With HSE06, we obtain for Pb3Hg5Se8 [P3m1, no. 156] a computed band-gap energy of 0.50 eV. With PBEsol, we obtain for Mg2Zn2TeS3 [Cm, no. 8] an electron effective mass m* of 0.17 mₑ. With vdW-DF-C09, we obtain for Ta [R-3m, no. 166] a mean density of states in a window of roughly ±0.2 eV centred on E_F of 1.342 states/eV per atom and a mean carrier speed at the Fermi energy of 3.907 10⁵ m/s. Calculations on ZnTa2O6 [P42/mnm] (+0.5% biaxial strain in the (100) plane) with PBEsol yield an onset of the high-absorption region (α ≥ 10/μm) of 3.449 eV, a reflectance at 589 nm of 19.58 %, a n(589 nm) of 2.587, an extinction coefficient at 589 nm of 0.000, a n(193 nm) of 1.604 and an extinction coefficient at 193 nm of 1.271.